* InGaZnO₄ (amorphous, quench rate = 270 K/ps), O atom (bonded to 1 In, 1 Ga and 2 Zn; 2.95 Å from the defect) at interstitial H (charge -1; as a hydroxyl; nearest metals Zn at 2.4 Å, Zn at 2.4 Å, In at 2.5 Å, Ga at 2.6 Å and In at 2.6 Å): HSE06 on r²SCAN geometries (remark: such values missed their lab check; a learned potential made the glass; metals trap two of the electrons, and in HSE06 such forms are almost never as stable as charge +1) ¹⁷O quadrupole coupling C_Q (eQV_zz/h) -2.48 MHz
* bare Mo(110) slab, reaction Ru(tmm)(CO)3 → C7H5O3Ru* + H* (by C-H scission; Ru(tmm)(CO)3 = tricarbonyl(trimethylenemethane)ruthenium) at a full inhibitor layer of bis(dimethylamino)dimethylsilane (bound by SiMe2(NMe2)2 → SiC6H17N2* + ½ H2; 2.0 per nm²), cell footprint 1.54 nm²: optB88-vdW//r²SCAN+rVV10 (remark: not checked against measurements; the inhibitors move aside, over an unknown barrier) adsorbed-product state energy with respect to the isolated reactants -0.71 eV
* amorphous mixed oxide of indium, gallium and zinc in the atomic proportions 4:2:3, O atom (bonded to 3 In; 3.03 Å from the defect) at interstitial H (charge -1; as a hydroxyl; nearest metals Zn at 2.6 Å, In at 2.6 Å, In at 2.7 Å, Ga at 2.8 Å and Ga at 3.1 Å): LAK on r²SCAN geometries (remark: such values missed their lab check; a learned potential made the glass; it may ionize in a larger cell; metals trap two of the electrons, and in HSE06 such forms are almost never as stable as charge +1) ¹⁷O quadrupole coupling C_Q (eQV_zz/h) 4.93 MHz
* gas-phase reaction HfCl3(O2CH) → HfHCl3 + CO2: transition-state theory on CCSD(T)//PBE0-D3(BJ) (remark: not checked against measurements) log10[k∞(200 °C)/s⁻¹] -7.6, log10[k∞(300 °C)/s⁻¹] -3.9, log10[k∞(400 °C)/s⁻¹] -1.3
* 4H-SiC [P6₃mc, #186], nearest-neighbor Cᵢ–Si_C pair, 4H polytype, charge 0, on the C site with 4 Si at 1.89 Å, atom: C with 1 C at 1.49 Å and 3 Si at 1.77 to 1.86 Å, part of the defect: r²SCAN ΔSCF (remark: such values missed their lab check; less sure, as charge may have moved towards the hole) C 1s XPS chemical shift vs. the mean of all carbon sites in the defect-free crystal -0.56 eV, final-state contribution to the C 1s core-level shift relative to the average over C sites in the perfect crystal -0.32 eV
* amorphous form of HfF₄, reaction Hf* + 4 F* + Si(CH3)3(OCH3)(g) → Hf vacancy + HfF3(OCH3)(g) + SiF(CH3)3(g) at a top Hf atom (originally bonded to 6 F), simulation cell with a 1.39 nm² cross-section parallel to the surface: rev-vdW-DF2//r²SCAN+rVV10 (remark: r2SCAN+rVV10 missed its lab check on which materials etch; one site of one small amorphous model) overall reaction energy, normalised to the number of atoms removed 2.06 eV
* amorphous MoO₃ slab with a surface OH density of 4.1 per nm², modeling the native oxide on molybdenum, reaction O-H* + Mo(NtBu)2(NMe2)2 → O-Mo(NtBu)(NHtBu)(NMe2)2* (Mo(NtBu)2(NMe2)2 = bis(tert-butylimido)bis(dimethylamido)molybdenum), 1.46 nm² surface unit cell, gas-phase pressure of 10 Pa: transition-state theory on rev-vdW-DF2//r²SCAN+rVV10 (remark: this method missed its lab check on sticking probabilities; a lower path may exist; an electron probably moves on adsorption; one patch of a glass that a learned potential made; the adsorbed molecule is an ion; the product can fall back, so it assumes a further step that takes 1 s; with estimated vibrations) lg(r_net / s⁻¹) per site, competing pathways excluded, T = 150 °C 2.5, lg(r_net / s⁻¹) per site, competing pathways excluded, T = 250 °C -1.8, lg(r_net / s⁻¹) per site, competing pathways excluded, T = 350 °C -4.6, lg(r_net / s⁻¹) per site, competing pathways excluded, T = 450 °C -6.7
* monoclinic HfO2 [P21/c], P on Hf's site, net spin 0 μB at charge +1 and 1 μB at charge 0, in a metastable form at charge +1: DD-r²SCAN + one-dimensional multiphonon theory with HSE06 coupling (remark: one charge is never the lowest (negative U); the carrier changes its orbital on the way; one vibration describes it poorly; from an extrapolated curve; other routes probably dominate; such values missed their lab check badly, and real capture can be far faster) direct nonradiative multiphonon electron capture cross section at room temperature, initial charge state +1 3.9e-15 cm²
* monoclinic CaPdSi (calcium palladium silicide) [P2₁/c, #14], r²SCAN meta-GGA geometry, axes labelled c, a, b from longest to shortest: r²SCAN + Boltzmann transport with a constant mean free path (remark: this method missed its lab check; a component's sign depends on the scattering that is assumed; the bands' parts of the mean Hall coefficient nearly cancel, so unequal scattering could change even its sign) orientation-averaged normal Hall coefficient at 295 K (low field, negative for n-type conduction) 0.433 ×10⁻¹⁰ m³/C
* the intermediate in the aqueous cleavage of the Si-Br bond of SiH3-Br by HF2⁻, 3 further explicit waters, etchant at 1 mol/L, associative path; at this point: adduct: B3LYP-D4/C-PCM Si-Br bond distance (bond to the leaving group) 2.939 Å, interatomic distance between Si and F in the new bond 1.695 Å, angle θ between the newly formed bond and the bond to the leaving group (LG) 180 deg
* gas-phase negative-ion formation process SbO + e⁻ → O + Sb⁻: CCSD(T)//ωB97X-D3(BJ) (remark: not checked against measurements) minimum energy thermochemically required for the reaction at 0 K 3.17 eV
* Co(cyclo[CCHCHCHCH]) adsorbed on Co/Si-terminated CoSi(100) precovered with 15.4 Si per nm², 1.17 nm² of surface per periodic cell: rev-vdW-DF2 (remark: the surface itself rearranges) smallest bond length between Co of the adsorbate and Si of the surface 2.30 Å, smallest bond length between C of the adsorbate and Si of the surface 1.93 Å, max. Co-C bond length (adsorbate) 2.13 Å, longest C-C bond length in the adsorbate 1.44 Å
* gaseous [CoCl2]2: r²SCAN-D4//PBE0-D3(BJ) (remark: a ground state's spin is unsure) energy of the septet relative to the singlet 4.8 kJ/mol
* gas-phase ligand-exchange reaction SiBr₄ + BH₃ → SiHBr₃ + BH₂Br: r²SCAN-D4//ωB97X-D3(BJ) (remark: not checked against measurements) activation enthalpy ΔH‡ at 298 K for the singlet pathway from isolated reactants 40.0 kJ/mol
* α-quartz SiO₂(0001) with 9.7 geminal OH groups per nm², etch step (*O)2Si(OH)2 + HCl(g) + H2O(g) → (*O)2SiCl(OH) + H2O(g) + H2O(g) (HCl replacing OH, with H2O as the proton's relay), simulation cell with a 1.44 nm² cross-section parallel to the surface: r²SCAN+rVV10 (remark: the saddle covers only a later part of the step) QTAIM charge of the reacting Si atom in the transition state 3.28 e, QTAIM charge of the reacting Cl atom in the transition state -0.77 e
* CH2C(C)CH adsorbed on Ru(0001) precovered with 3.9 O per nm², 1.02 nm² cell: rev-vdW-DF2 Bader charge on the adsorbate (net) -0.81 e, work function shift upon adsorption -0.32 eV, highest harmonic vibrational frequency of the adsorbate 3126 1/cm
* amorphous Al2O3 with 7.2 OH per nm², reaction O-H* + MoCl5 → O-MoCl4* + HCl at a full inhibitor layer of butyltrihydroxysilane (bound by Si(nBu)(OH)3 + OH* → SiC4H11O3* + H2O; 3.6 per nm²), less one molecule per cell,, 1.11 nm² cell: r²SCAN+rVV10 (remark: not checked against measurements; a product has no bond to the surface, and might desorb; one patch of a glass that a learned potential made; the reference layer relaxed to a lower form; the separated products may be too high; the slab has a lower form) reaction energy to the fully separated products, referenced to the separated reactants -1.20 eV
* gas-phase dissociative electron attachment e⁻ + Cu(dmap) → Cu⁻ + dmap, dmap: 1-dimethylamino-2-propoxo: r²SCAN-D4//ωB97X-D3(BJ) (remark: not checked against measurements) minimum energy thermochemically required for the reaction at 0 K 1.65 eV
* third intermediate in the aqueous cleavage of the Si-Ge bond of SiHF2-GeH3 (a cluster model of SiGe) by F⁻, 3 further explicit waters, etchant at 1 mol/L, associative path; at this point: with the bond broken and a new group on the center: B3LYP-D4/C-PCM Si-Ge bond distance (bond to the leaving group) 6.125 Å, interatomic distance between Si and O in the new bond 1.726 Å, angle θ between the newly formed bond and the bond to the leaving group (LG) 3 deg
* bare TiN(100), reaction WF6 → WF5* + F* at a full inhibitor layer of acetic acid (bound by AcOH → C2H3O2* + ½ H2; 5.6 per nm²), 1.78 nm² cell, gas at 10 Pa: transition-state theory on optB88-vdW//r²SCAN+rVV10 (remark: not checked against measurements; from a constrained structure, not a true saddle; its electronic state is in doubt; other bonds change too; the adsorbed precursor is ionized, so this holds only at about one per cell; the inhibitors move aside, over an unknown barrier; with estimated vibrations) Arrhenius activation energy at 400 °C, relative to the adsorbed state 0.89 eV, lg(k/s⁻¹) for the reaction starting from the adsorbed state, 400 °C 4.2, log10 of the forward turnover frequency in s⁻¹ at 400 °C, neglecting the reverse reaction -0.6
* amorphous mixed oxide of indium, gallium and zinc in the atomic proportions 1:4:1, Ga atom (with a share of the trapped electrons; neighbours O at 1.86, 1.91 and 1.97 Å; nearest metal Ga at 2.44 Å; 1.61 Å from the defect) at an O vacancy holding one H (charge -1; as H on metal; the missing O was bonded to 3 Ga; nearest metals Ga at 1.5 Å, Ga at 1.6 Å, Ga at 2.1 Å, Ga at 2.7 Å and Ga at 3.4 Å): DFT-r2SCAN (remark: not checked against measurements; a learned potential made the glass; metals trap two of the electrons, and in HSE06 such forms are almost never as stable as charge +1; without the cell's charged background, about 0.2 eV higher per unit of positive charge; with the core hole its sign may differ) initial-state Ga 1s core-level shift (CLS) from the mean Ga binding energy in the defect-free film -0.57 eV, initial-state contribution to the Ga 1s binding energy shift, referenced to the same atom with no defect present -0.29 eV
* amorphous Ga-Zn-O with Ga:Zn = 1:5, Zn atom (bonded to 4 O; 2.58 Å from the defect) at interstitial H (charge -1; as H on metal; nearest metals Zn at 1.7 Å, Zn at 1.8 Å, Zn at 2.6 Å, Zn at 3.3 Å and Zn at 3.3 Å): HSE06 on r²SCAN geometries (remark: such values missed their lab check; a learned potential made the glass; usually not the lowest form at this charge) ⁶⁷Zn quadrupolar coupling constant C_Q -17.8 MHz
* the aqueous cleavage of the Sn-N bond of Sn(OH)3-NHSn(OH)3 (a cluster model of the oxidised surface of a nitride of Sn) by water, 3 further explicit waters, in pure water, hydrolysis: ωB97M-V/SMD//B3LYP-D4 (remark: this method missed its lab check; includes the metal's uptake of water; the metal may hold too few waters; forms with a further bridge, which can be much lower, were left out) G_rel of the reactant complex (RC) at 25 °C, with the infinitely separated reactants set to zero -88.9 kJ/mol, relative Gibbs free energy of the Sn–N cleavage TS at 25 °C (separated reactants = 0) -38.2 kJ/mol, Gibbs free energy of the product complex relative to the separated reactants at 25 °C -90.6 kJ/mol
* gaseous 2-butyne, C atom (bonded to 2 C; one of 2 alike), free gas-phase molecule: r²SCAN on r²SCAN+rVV10 geometries Q_Bader of C (ground state) -0.51 e, Bader charge on core-ionised C, counting the hole's positive charge -1.26 e